| formula | case | theory | remark | result |
|---|---|---|---|---|
| amorphous In-Zn-O with In:Zn = 5:1 | In atom (neighbours O at 2.03, 2.08, 2.10, 2.13 and 2.23 Å; nearest metal In at 3.26 Å; 2.76 Å from the defect) at interstitial H (charge 0; as H on metal; nearest metals Zn at 1.8 Å, In at 2.2 Å, In at 2.8 Å, In at 3.0 Å and Zn at 3.1 Å) | HSE06 on r²SCAN geometries | a learned potential made the glass; the structure isn't a minimum in HSE06; this method's Ga and In couplings were 30 to 70% too small in two measured radicals; the isotropic part lacks core polarization; this form is never the stable one in HSE06 | isotropic ¹¹⁵In hyperfine coupling -44.7 MHz; principal ¹¹⁵In hyperfine value (smallest in size) -43.8 MHz; principal ¹¹⁵In hyperfine value (middle in size) -45.2 MHz; principal ¹¹⁵In hyperfine value (largest in size) -45.2 MHz |
| the reaction Ir(cod)(Cp)* → Ir(cod)* + (Cp)* on Ir(211) | cod: 1,5-cyclooctadiene | harmonic transition-state theory on rev-vdW-DF2 | this method missed its lab check on barriers; the path may rise further; only an estimate, as no saddle converged | log10 of the backward rate constant in s⁻¹ (300 °C, per site at unit coverages) -16.6 |
| c-boron nitride | vanadium interstitial migration, path: the lowest for long-range travel, charge +2 | r²SCAN | a change of spin could lower the barrier; a rival form or path lies close; not checked against measurements | lowest principal value of the saddle's elastic dipole less the ground state's orientation average (positive if it expands the crystal) -12.1 eV; middle principal value of the saddle's elastic dipole less the ground state's orientation average (positive if it expands the crystal) -2.4 eV; highest principal value of the saddle's elastic dipole less the ground state's orientation average (positive if it expands the crystal) 3.0 eV |
| F/AlN(0001) at θ = 0.75 F per surface Al | Cl atom (bonded to Al of the surface) of reacted SiMe3Cl (split into C3H9Si (on F) and Cl (on Al)), surface coverage 1.00 nm⁻² | r²SCAN on r²SCAN+rVV10 geometries | the slab has an unscreened polarization field; other products may be lower | Bader charge of Cl (ground state) -0.79 e; Bader charge of Cl (with the core hole, counting its charge) 0.00 e; adsorbate's gain of Bader electrons with the core hole (which overstates the charge transfer) 0.17 |
| monoclinic HfO2(001) hydroxylated to 7.6 bridged OH groups/nm² | surface Hf atom (bonded to 6 O, and to Br of the adsorbate; 1.1 Å below the adsorbate-free surface's top heavy atom) beside reacted HBr (split into Br (on Hf) and H (on O)), surface coverage 0.95 nm⁻² | PBEsol ΔSCF on r²SCAN+rVV10 geometries | its lab check passed, but had no case like this; other products may be lower; less sure for a transition metal in a compound | core-level Hf 4f7/2 binding-energy shift (relative to the substrate's own line) 0.30 eV |
| amorphous In-Zn-O with In:Zn = 2:1 | O atom (bonded to 3 In and 1 Zn; 3.55 Å from the defect) at interstitial H (charge -1; as H on metal; nearest metals Zn at 1.6 Å, Zn at 2.4 Å, In at 2.7 Å, In at 3.3 Å and In at 3.4 Å) | HSE06 on r²SCAN geometries | such values missed their lab check; a learned potential made the glass; usually not the lowest form at this charge; the sign means little, as η is near 1 | quadrupole coupling C_Q of ¹⁷O -1.54 MHz |
| beta-silicon nitride | (Va(Si)–H(i)) defect complex, spin-polarized, total moment 0 μB at charge state -1 and 1 μB at charge state -2, not the lowest-energy structure but a metastable one at charge state -2 | DD-r²SCAN | a lower electronic state was found; one charge is never the lowest (negative U); one vibration describes it poorly; such barriers missed their lab check, and real ones can be far lower | classical capture barrier from the configuration-coordinate curves (hole capture at charge -2) 0.09 eV; Marcus capture barrier (hole capture at charge -2) 0.00 eV |
| shorted metal-ferroelectric-metal structure of Pca2_1 Hf0.5Zr0.5O2(001) with Ti-terminated TiN(111) as top and bottom electrodes | 8 cation planes thick, ordered alloy, rock-salt TiN strained to fit the film, abrupt single-domain model, polarization counted from cubic fluorite, with W in place of all the outermost cations and 1 O added for each outermost cation at its top interface, polarized toward the top interface | LDA on r²SCAN+rVV10 geometries | not checked against measurements; sensitive to spin | out-of-plane electric field in the film (negative if it opposes the polarization) 6.6 MV/cm |
| lone Rh adatom on the dehydroxylated, siloxane-reconstructed α-quartz SiO2(0001) surface | - | r²SCAN+rVV10 | this method missed its lab check on metal adatoms; the adatom is metastable, as it's lower once it enters or rearranges the surface; functionals disagree on its spin | adsorption energy from the free atom (negative if bound) -0.348 eV |
| SiO2 on silicon(001) strained 1.5% in biaxial tension | Si atom (bonded to 3 Si at 2.41 to 2.52 Å; 1.8 Å from the defect's centre; 8.4 Å into the Si from the interface) at a Si vacancy (charge -1; spin moment 1 μB; 7.6 Å into the Si from the interface) in a stack | r²SCAN ΔSCF on HSE06 geometries | atoms' shifts narrowly missed their lab check; one small model of the interface; the mean of any spin-split line; the frozen core made Si's shifts 12% too large in test molecules | core-level Si 2p binding-energy shift (relative to the same atom without the defect) 0.07 eV |
| SiH2Br2* on ScSi(010) (Sc/Si termination, cell with c < a < b) | - | rev-vdW-DF2 | an adsorbate has partly split; some starts fell apart, so it may be short-lived | shortest bond from adsorbate Br to surface Sc 2.72 Å; shortest bond from adsorbate Si to surface Sc 2.80 Å; shortest bond from adsorbate H to surface Sc 2.19 Å; Br-Si bond length within the adsorbate 2.78 Å; longest Si-H bond length within the adsorbate 1.58 Å |
| Mn substituting for Ti at the coincidence interface of C54 TiSi2(001) with Si-terminated 3C-SiC(111) | most stable site, one solute atom per 0.59 nm², matched at 3:7 surface cells, rotated by 10.7°, SiC strained by 1.6% and 1%, with a the shortest axis and c the longest | r²SCAN | an idealized interface, with no sites tried inside the SiC | shortest Mn-Si distance from the solute 2.37 Å; shortest Mn-Ti distance from the solute 3.04 Å; Bader charge of the Mn solute 0.21 e; Hirshfeld magnetic moment of the Mn solute 2.34 μB; Voronoi volume of the Mn solute 13.7 Å³ |
| amorphous Ga-Zn oxide (Ga:Zn = 1:2) | Zn atom (neighbours O at 1.88, 1.98 and 2.20 Å; H at 1.94 Å; nearest metal Zn at 2.59 Å; 1.68 Å from the defect) at an O vacancy holding one H (charge 0; as H on metal; the missing O was bonded to 1 Ga and 3 Zn; nearest metals Zn at 1.7 Å, Zn at 2.0 Å, Zn at 2.1 Å, Ga at 2.2 Å and Zn at 3.3 Å) | LAK on r²SCAN geometries | not checked against measurements; a learned potential made the glass; the isotropic part lacks core polarization; this form is never the stable one in HSE06 | isotropic ⁶⁷Zn hyperfine coupling 109 MHz; principal ⁶⁷Zn hyperfine value (smallest in size) 99.0 MHz; principal ⁶⁷Zn hyperfine value (middle in size) 106 MHz; principal ⁶⁷Zn hyperfine value (largest in size) 121 MHz |
| a-In–Ga–Zn–O with cation ratio In:Ga:Zn = 1:4:1 | O atom (neighbours Ga at 1.91 Å (which has 5 O), Ga at 2.02 Å (4 O), In at 2.32 Å (6 O), In at 2.35 Å (6 O); 1.75 Å from the defect) at an O vacancy (charge +2; the missing O was bonded to 3 Ga; nearest metals Ga at 1.6 Å, Ga at 2.3 Å, Ga at 3.0 Å, Ga at 3.2 Å and Ga at 3.3 Å), broadening = 1 eV, energy calibrated to expt. ZnO peak | r²SCAN with half a core hole | such values missed their lab check; a learned potential made the glass; includes a lasting rearrangement of the glass | onset of the O K-edge absorption (where the cross-section reaches 0.25 Mb) 531.77 eV; centroid of the O K-edge absorption (over 528 to 548 eV) 538.77 eV; peak energy of the O K-edge absorption (1st of 4 peaks) 533.3 eV; peak energy of the O K-edge absorption (2nd of 4 peaks) 536.7 eV; peak energy of the O K-edge absorption (3rd of 4 peaks) 541.4 eV; peak energy of the O K-edge absorption (4th of 4 peaks) 545.0 eV |
| ligand-exchange pathway from WOF4 + Al(C2H5)3 to WO(C2H5)F3 + Al(C2H5)2F in the gas phase | - | ωB97X-D3(BJ) | - | W-F distance (reacting bond in the first reactant) 1.85 Å; W-F Mayer bond order (reacting bond in the first reactant) 1.02; Hirshfeld charge on the W in the first reactant 1.01 e; Al-C distance (reacting bond in the second reactant) 1.96 Å; Al-C Mayer bond order (reacting bond in the second reactant) 1.03; Hirshfeld charge on the Al in the second reactant 0.57 e |
| amorphous Ga-Zn-O with Ga:Zn = 1:1 | O atom (bonded to 4 Zn; 3.21 Å from the defect) at an O vacancy (charge 0; the missing O was bonded to 1 Ga and 3 Zn; nearest metals Zn at 1.6 Å, Ga at 1.6 Å, Zn at 1.8 Å, Ga at 3.0 Å and Zn at 3.0 Å) | LAK on r²SCAN geometries | such values missed their lab check; a learned potential made the glass | quadrupole coupling C_Q of ¹⁷O -2.08 MHz |